Computed values

AlGaCl6 [C2] | PBE+D3(BJ) | bulk modulus 21 GPa